compound & system & method & remark & interlayer spacing between layers 1 and 2 from the bottom (nearest atomic planes) [Å] & interlayer spacing between layers 2 and 3 from the bottom (nearest atomic planes) [Å] \\
\hline
stack of MoS2, MoS2 and WS2 (bottom to top) in AbA BaB CbC stacking & site letters run upward, cations lowercase and anions uppercase, layers constrained to equal in-plane lattice constants & LDA & not checked against measurements & 2.923 & 2.913 \\